Calculated properties

Within RPBE//rev-vdW-DF2, Al(CH3)3I* → Al(CH3)3* + I* on Mo(111) (remark: this method puts whole depositions too far uphill) is found to have an energy change of the surface reaction, each species adsorbed on its own of -1.97 eV.
An O atom (of a hydroxyl; neighbours Ga at 1.91 Å (which has 4 O), Zn at 2.01 Å (4 O), In at 2.41 Å (6 O); H at 0.996 Å; 1.0 Å from the defect) at interstitial H (charge +1; as a hydroxyl; nearest metals Zn at 2.4 Å, Ga at 2.5 Å, Ga at 2.5 Å, In at 2.6 Å and In at 3.0 Å) in low-density amorphous InGaZnO4 (5.53 g/cm³) (1 eV broadening, energy scale calibrated to ZnO's measured peak) was studied in r2SCAN with a full core hole (remark: such values missed their lab check; a learned potential made the glass), where its O K-edge absorption onset at a cross section of 0.25 Mb equals 534.05 eV, its O K-edge XAS centroid (528–548 eV) equals 539.74 eV, its photon energy of the 1st of 3 absorption maxima at the oxygen K edge equals 535.4 eV, its absorption peak position E_peak at the O K edge (peak 2 of 3) equals 538.4 eV and its O K-edge absorption peak energy (3rd of 3 peaks) equals 540.9 eV.
Within r2SCAN + T-matrix and Boltzmann transport, a W atom occupying an In lattice site in indium phosphide (InP) (charge +1, 2 unpaired electrons, no free-carrier scattering, 1e20 defects/cm³) (remark: this method missed its lab check on dopants that give free carriers; the defect's scattering is probably a little low; leaves out scattering by the defect's spin or reorientation) is found to have a lattice thermal conductivity κ_L at 300 K for a boundary mean free path of 20 nm of 4.15 W m⁻¹ K⁻¹, a lattice thermal conductivity κ_L at 300 K for a boundary mean free path of 100 nm of 10.0 W m⁻¹ K⁻¹ and a lattice thermal conductivity κ_L at 300 K for a boundary mean free path of 1000 nm of 21.7 W m⁻¹ K⁻¹.
Pt(111) with adsorbed CH3C(O)CHC(CH2)O was studied in rev-vdW-DF2, where its net QTAIM charge on the adsorbate equals -0.29 e, its work function change upon adsorption at one adsorbate per 1.29 nm² equals -1.04 eV and its top harmonic vibrational frequency of the adsorbed species equals 3068 1/cm.
outward diffusion of B at the Si-terminated TaSi2(10-12) surface (1.0 B atoms/nm², from its most stable site up to 2.15 Å deep to that on the surface) was studied in RPBE + harmonic transition-state theory on rescaled rev-vdW-DF2 geometries and vibrations (remark: not checked against measurements), where its log₁₀ rate constant (s⁻¹) at 200 °C equals 3.0, its log₁₀ rate constant (s⁻¹) at 300 °C equals 4.8 and its log₁₀ rate constant (s⁻¹) at 400 °C equals 6.0.
(cyclopentadienyl)tris(dimethylamido)hafnium adsorbed on a full inhibitor layer of acetylacetone (enol) (bound by Hacac + OH* → C5H7O2* + H2O; 3.3 per nm²), less one molecule per cell, on a-HfO2 (6.7 OH/nm²) (1.19 nm² cell) was studied in transition-state theory on ωB97M-V//r2SCAN+rVV10 (remark: not checked against measurements; one patch of a glass that a learned potential made; with estimated vibrations), where its base-10 logarithm of the rate constant for desorption of the intact molecule in s⁻¹ at 150 °C equals 10.5 and its base-10 logarithm of the rate constant for desorption of the intact molecule in s⁻¹ at 250 °C equals 12.2.
Within LAK on r2SCAN geometries, a Ga atom (neighbours O at 1.81, 1.84, 2.01 and 2.04 Å; nearest metal Ga at 2.82 Å; 3.49 Å from the defect) at an O vacancy (charge +1; the missing O was bonded to 3 Ga; nearest metals Ga at 1.5 Å, Ga at 1.9 Å, Ga at 2.1 Å, Ga at 3.2 Å and Ga at 3.5 Å) in a-InGaO (In:Ga = 1:5) (remark: not checked against measurements; a learned potential made the glass; the isotropic part lacks core polarization; this form is never the stable one in HSE06) is found to have a ⁶⁹Ga isotropic hyperfine coupling constant of 95.0 MHz, a ⁶⁹Ga hyperfine tensor principal component with the smallest absolute value of 89.0 MHz, an intermediate-magnitude principal component of the gallium-69 hyperfine interaction of 89.0 MHz and a principal ⁶⁹Ga hyperfine coupling constant of largest magnitude of 107 MHz.
Within PBE0-D3(BJ), the gas-phase reaction Sr(EtCp)2 → Sr(EtCp) + EtCp is found to have a closest Sr···C distance to the leaving ligand in the undissociated reactant of 2.771 Å, a r_max(Sr–C), leaving ligand, reactant of 2.790 Å, a total Wiberg-Mayer bond order to the leaving ligand of 0.33, a sum of Bader atomic charges over the leaving ligand in the reactant of -0.76 e and a non-ZPE-corrected dissociation energy to fragments in their unrelaxed geometries of 388 kJ/mol.
*Al(CH3CH(CH2)CH3)3Cl + *RhCl2 → *Al(CH3CH(CH2)CH3)2Cl + *Rh(CH3CH(CH2)CH3)Cl2 over RhAl(110) (Al/Rh-terminated) was studied in r2SCAN+rVV10//rev-vdW-DF2 (remark: this method puts whole depositions too far uphill; an adsorbate has partly split), where its energy change of the surface reaction, each species adsorbed on its own equals -0.86 eV.
rutile TiO2 with 2 Al for Ti and 1 O vacancy in 8 formula units (lowest arrangement found, (101) film strained 50% of the way to the lattice of IrO2, space group P1, the ideal rutile cell's axes) was studied in LDA (remark: not checked against measurements; undoped rutile TiO2 comes out much too soft; includes local shifts around the defects), where its average polar displacement of Ti along a equals 0.033 Å, its mean polar displacement Δ_Ti along b equals 0.032 Å, its mean Ti polar displacement along the c axis equals 0.041 Å and its ionic polarisation using formal charges equals 11.4 μC/cm².
Si_Ta at the unstable stacking fault along the 1/2[1-11] slip path on (110) in Ta [Im-3m, No. 229] was studied in RPBE on r2SCAN geometries (remark: not checked against measurements), where its ΔE_seg (site adjacent to the fault plane, nearest position, negative = segregation favored) equals -0.361 eV.
Within HSE06 on r2SCAN geometries, Mn_Ga at the Ga core of the 30° Shockley partial dislocation in gallium arsenide (GaAs) [F-43m, No. 216] (Burgers vector 1/6⟨112⟩, line along ⟨110⟩, glide plane (111), core structure: glide set, with its core atoms paired along the line, one defect per 16.0 Å of line) (remark: not checked against measurements; includes the potential of a charged line, which depends on the cell) is found to have an ε(+1/-1) − E_VBM,bulk at the core of 0.65 eV.
the gas-phase reaction SiMe(OMe)3 + HF → SiMeF(OMe)2 + MeOH was studied in ωB97M-V//PBE0-D3(BJ) (remark: not checked against measurements; the barrier from the reactants' complex may be much higher), where its single-step enthalpy of the transition state relative to separated reactants at 298 K equals 48.1 kJ/mol, its one-step free-energy barrier at T = 298 K and p = 1 bar, measured from the isolated reactants equals 97 kJ/mol, its one-step free-energy barrier at T = 500 K and p = 1 bar, measured from the isolated reactants equals 129 kJ/mol and its one-step free-energy barrier at T = 700 K and p = 1 bar, measured from the isolated reactants equals 161 kJ/mol.
A Cr interstitial in B4C [Cm, No. 8] was studied in r2SCAN (remark: this charge state isn't settled), where its shortest Cr–B bond length, q = +1 equals 1.86 Å and its shortest Cr–B bond length, q = -1 equals 1.91 Å.
gaseous TiCl3(NSi2H6)⁻ (doublet, anion of: trichloro(disilylamido)titanium) was studied in ωB97X-D3(BJ), where its Hirshfeld atomic charge of Ti equals 0.32 e, its Hirshfeld atomic charge of each Cl equals -0.30 e, its Hirshfeld charge on the disilylamido ligand equals -0.42 e, its Hirshfeld spin population on the Ti atom equals 0.89, its Hirshfeld spin population on each Cl atom equals 0.02 and its Hirshfeld spin population on the disilylamido ligand equals 0.03.
the reaction SiF* + H* → HF* + Si* on Ru/Si-terminated CsCl-type RuSi(110) was studied in harmonic transition-state theory on optB88-vdW//rev-vdW-DF2 (remark: the same calculation in rev-vdW-DF2 missed its lab check on barriers), where its log₁₀(k_1/s⁻¹), forward step, per site with θ = 1 for each adsorbed reactant, T = 200 °C equals -8.5, its log₁₀(k_1/s⁻¹), forward step, per site with θ = 1 for each adsorbed reactant, T = 300 °C equals -4.8, its log₁₀(k_1/s⁻¹), forward step, per site with θ = 1 for each adsorbed reactant, T = 400 °C equals -2.2 and its log10(k_rev/s⁻¹) at 300 °C, per site at unit coverages equals 9.4.
Within optB88-vdW//rev-vdW-DF2, SiClI2(ads) → SiI2(ads) + Cl(ads) on NiSi(111) with mixed Ni/Si termination (remark: not checked against measurements; the surface itself rearranges; a bond is so stretched that an adsorbate may be little more than its pieces) is found to have an energy change of the surface reaction, each species adsorbed on its own of -0.63 eV.
Within ωB97M-V//ωB97X-D3(BJ), the gas-phase dissociative electron attachment e⁻ + Sn(iPr)(NMe2)2 → Sn(NMe2)2⁻ + iPr (remark: not checked against measurements) is found to have a thermochemical threshold at 0 K of 0.19 eV.
Within ωB97X-D3(BJ), gaseous HBr (name: hydrogen bromide) is found to have a Hirshfeld atomic charge of Br of -0.11 e and a Hirshfeld atomic charge of H of 0.11 e.
Within r2SCAN-D4//PBE0-D3(BJ), the gas-phase reaction Ta(NMe2)5 → TaH(NMe2)4 + MeN=CH2 (remark: not checked against measurements) is found to have a ΔH(298 K) of reaction of 161.7 kJ/mol.
An O atom (bonded to 1 In and 2 Ga; 2.94 Å from the defect) at interstitial H (charge +1; as a hydroxyl; nearest metals Zn at 2.4 Å, Zn at 2.6 Å, In at 2.7 Å, In at 2.7 Å and In at 2.8 Å) in amorphous In-Ga-Zn oxide (In:Ga:Zn = 2:2:1) was studied in LAK on r2SCAN geometries (remark: such values missed their lab check; a learned potential made the glass), where its NQCC C_Q for ¹⁷O equals 4.73 MHz.
Within PBE0-D3(BJ)//ωB97X-D3(BJ), the gas-phase dissociative ionization e⁻ + CH2NMe2 → CH3N(CH)CH3 + H⁺ + 2 e⁻ (parent molecule: dimethylaminomethyl radical) (remark: not checked against measurements) is found to have a thermochemical threshold at 0 K of 16.77 eV.
Carbon trapped by the aluminum vacancy in intermetallic CuAl2 [I4/mcm, No. 140] (C next to 4 Al) was studied in r2SCAN (remark: not checked against measurements), where its binding energy of interstitial carbon to the vacancy excluding ZPE (positive for attraction) equals 0.25 eV and its interstitial C–vacancy binding energy including zero-point energy (positive = attractive) equals 0.25 eV.
The band of the rock of CH3 bonded to N (the 3rd highest in wavenumber of 4 such; one mode per cell) at the reacting site after the step N-H* + SiMe2(NMe2)2 → N-SiMe2(NMe2)* + HNMe2 on β-Si3N4(0001) with 6.0 NH2 and 6.0 NH per nm² (1.5 nm² cell) was studied in PBEsol (remark: such values missed their lab check in r2SCAN+rVV10; the product may have lower forms), where its harmonic wavenumber equals 1074 1/cm.
Within r2SCAN+rVV10, wurtzite AlN:Be (18.8% of cation sites) with compensating N vacancies (6.25% of N sites) (stress-free, one quasi-random Al39Be9N45 cell, single domain) (remark: not checked against measurements) is found to have an elastic constant C11 of 345 GPa, an elastic constant C12 of 127 GPa, an elastic constant C13 of 103 GPa, an elastic constant C33 of 324 GPa and an elastic constant C44 of 105 GPa.
Within r2SCAN, wurtzite CdS, 180° domain wall, (21-30) wall plane (an IDB* with a kink every 2½ cells, whose step moves those kinks, at +3% biaxial strain across the polar axis) (remark: not checked against measurements) is found to have a domain wall formation energy (DWE) of 90 mJ/m², an areal energy barrier for rigid domain-wall motion by one step of 44.3 mJ/m² and a polarization change across the domain wall of 93.6 μC/cm².
a 6-atom Pd cluster on the hydroxylated α-Al2O3(0001) surface (bridging OH density 15.3 nm⁻²) (lowest form found, unreacted with the surface) was studied in PBEsol (remark: the same calculation in r2SCAN+rVV10 missed its lab check; may include a change of the surface itself; a cluster changed between flat and heaped in this method; the flat form may be barely stable, or a saddle; the flat form isn't level), where its energy released per atom when isolated adatoms aggregate into the cluster (positive if exothermic) equals 1.26 eV, its dissociation energy for loss of one atom as an isolated adatom equals 1.70 eV, its energy per atom above the bulk-metal reference equals 1.86 eV, its cohesive energy per atom of the adsorbed cluster, including its bonding to the surface, vs. free atoms (positive = bound) equals 2.59 eV, its energy to split into supported clusters of 4 and 2 atoms equals 2.94 eV and its energy to split into supported clusters of 3 and 3 atoms equals 3.37 eV.
One N2 molecule in amorphous Si36F8O68 representing fluorosilicate glass (SiOF) with 7 at.% F (at one cell's bottleneck, in a ring of 11 Si and 11 O atoms, centred 2.09 Å from the nearest atom of the undisturbed glass, closest contact N to O 2.66 Å) was studied in r2SCAN on r2SCAN+rVV10 geometries (remark: not checked against measurements; the glass is a bond-switching model), where its E_a for permeation (highest transition state on the easiest route through the glass vs. the free gas) equals 0.78 eV and its migration barrier from the lowest-energy site to the highest saddle point on the most favorable path through the glass equals 0.82 eV.
Within r2SCAN + Landauer transport, the antiphase boundary on (0 0 1) with displacement vector 1/2[1 0 0] in fluorite NiSi2 (remark: this method missed its lab check on pure metals' clean boundaries) is found to have a RA product of 0.689 fΩ m², a mean electron reflection probability of 26.0 % and a specific Landauer conductance (per unit area) of 0.3772 ×10¹⁵ S/m².
The mean line of the regular O atoms 3 to 5.5 Å from the metal in the amorphous Al2O3 in a stack of amorphous Al2O3 MIM capacitor with Ru(0001) electrodes was studied in LAK ΔSCF on r2SCAN geometries (remark: one small model of the interface; the stack has a lower, rebuilt form; the oxide's binding energies are probably too high), where its Fermi-level-referenced O 1s binding energy (calibrated with one measured line) equals 531.41 eV.
Mg/Ge co-substituted wurtzite GaN with cation-site fractions of 12.5% Mg and 12.5% Ge (stress-free, one quasi-random Ga36Mg6Ge6N48 cell, single domain) was studied in r2SCAN (remark: not checked against measurements), where its elastic constant C11 equals 334 GPa, its elastic constant C12 equals 124 GPa, its elastic constant C13 equals 92 GPa, its elastic constant C33 equals 356 GPa and its elastic constant C44 equals 92 GPa.
Within LAK on r2SCAN geometries, an O atom (bonded to 3 In and 1 Zn at 1.92 to 2.40 Å) in amorphous In-Ga-Zn oxide (In:Ga:Zn = 3:1:2) (defect-free, quenched sample 1) (remark: such values missed their lab check; a learned potential made the glass) is found to have a NQCC C_Q for ¹⁷O of -2.39 MHz.